DFT results

β-Si$_3$N$_4$(0001) slab carrying 6.0 OH and 6.0 NH surface groups per nm², reaction OH* + aniline → NHPh* + H2O, supercell area 1.50 nm², p$_{gas}$ = 10 Pa by transition-state theory on HSE06-D3(BJ)//r2SCAN+rVV10 (remark: not checked against measurements; the slab has a lower form) -> Arrhenius activation energy for desorption of the gaseous product at 250 °C 0.36 eV, log10 of the first-order rate constant for desorption of the gaseous product in s⁻¹ at 250 °C 11.7